the reaction Al(C2H5)3* → Al(C2H5)2* + C2H5* on Al-terminated θ-CuAl2(001) precovered with 15.7 Al per nm² (lateral cell area: 1.46 nm²) was studied in RPBE//rev-vdW-DF2 (remark: the surface itself rearranges; no saddle, as the path falls straight to the products; the top lies below the separated reactants or products), where its energy of the proposed path's top above the adsorbed reactant equals -0.09 eV and its energy of the proposed path's top relative to the gas-phase reactant equals -0.02 eV.
One Ar atom in borophosphosilicate glass with three B and two P to 14 Si (modelled as Si28B6P4O75) (at one cell's lowest site, centred 3.01 Å from the nearest atom of the undisturbed glass, closest contact Ar to O 3.09 Å) was studied in r²SCAN+rVV10 (remark: not checked against measurements; the glass is a bond-switching model), where its solution energy (from the free gas, negative if bound) equals -0.23 eV and its zero-point correction to the solution energy equals 0.01 eV.
Within r²SCAN, a Zn atom (bonded to 4 O; 3.58 Å from the defect) at an O vacancy holding one H (charge -1; as H on metal; the missing O was bonded to 1 Ga and 2 Zn; nearest metals Zn at 1.9 Å, Ga at 2.0 Å, Zn at 2.1 Å, Ga at 2.6 Å and Zn at 2.9 Å) in a-InGaZnO₄ (remark: such values missed their lab check; a learned potential made the glass; metals trap two of the electrons, and in HSE06 such forms are almost never as stable as charge +1; includes a lasting rearrangement of the glass) is found to have a quadrupole coupling C_Q of ⁶⁷Zn of -18.9 MHz and a field-gradient asymmetry η of 0.85.
the gas-phase reaction SnCl(NH2)3 → Sn(NH2)3 + Cl was studied in ωB97M(2)//PBE0-D3(BJ), where its bond dissociation enthalpy at 298 K equals 385.2 kJ/mol.
Within DD-PBE0 on r²SCAN geometries, an Mo atom inserted into amorphous In₂O₃ (q = +6 e, averaged over the simulation cells) (remark: not checked against measurements; a learned potential made the glass; a saddle is unconfirmed; a lower path may be missing) is found to have a barrier to migrate 10 Å from its lowest site of 5.28 eV.
Within ωB97X-D3(BJ), gaseous Y(SH)2⁻ (singlet, anion of: bis(sulfanyl)yttrium) is found to have a zero-point energy of 0.445 eV, a lowest harmonic wavenumber of 53 cm-1 and a highest harmonic wavenumber of 2605 cm-1.
Within r²SCAN, strontium-doped HfO₂ in the polar Pca2_1 phase, Sr on 3.12% of cation sites with compensating V_O on 1.56% of O sites (Hf₃₁SrO₆₃ SQS (one configuration), (111) film strained biaxially by +1%, collective polarization reversal with role reversal of polar and spacer layers) (remark: not checked against measurements; another path to the same state is lower) is found to have a switching barrier of 59.6 meV per formula unit.
the surface reaction CH₃CH₂CH₃_ads → CH₃CHCH₃_ads + H_ads on NiSi(111), Ni/Si termination was studied in optB88-vdW//rev-vdW-DF2 (remark: not checked against measurements), where its reaction energy (each species adsorbed separately) equals -0.86 eV.
Within RPBE on rescaled r²SCAN geometries, a free-standing 1.14 nm thick (100) film of Rh in Fm-3m (6 atomic layers, with 6.9 N atoms/nm² adsorbed in an ordered layer on the top face) is found to have a density of states at the Fermi level (per atom of the conductor) of 1.81 states/(eV atom).
the gas-phase dissociation MoMeF5⁻ → MoF5 + CH3⁻ was studied in ωB97M-V//ωB97X-D3(BJ) (remark: not checked against measurements), where its dissociation energy at 0 K equals 4.61 eV.
Within r²SCAN+rVV10 on rescaled rev-vdW-DF2 geometries, a single tungsten atom substituted into the molybdenum lattice 0.7 Å beneath the (111) face (remark: the same calculation in rev-vdW-DF2 missed its lab check on pure metals) is found to have a substitution energy (W taken from solid W, Mo returned to solid Mo) of 0.13 eV and a segregation energy (from the like site 5.2 Å deep, negative if this site is favored) of 0.11 eV.
Within ωB97M-V//r²SCAN+rVV10, the reaction OH* + Si(nBu)(OH)3 → C4H11O3Si* + H2O (Si(nBu)(OH)3 = butyltrihydroxysilane) on methylated amorphous SiO2 (a model of SiOCH), with 2.8 Si-CH3 and 1.4 OH per nm² (1.45 nm² cell) (remark: r2SCAN+rVV10 missed its lab check on barriers; one patch of a glass that a learned potential made; the slab may have a lower form) is found to have an activation barrier (from the adsorbed state) of 1.55 eV and a transition-state energy (relative to the separated reactants) of 0.38 eV.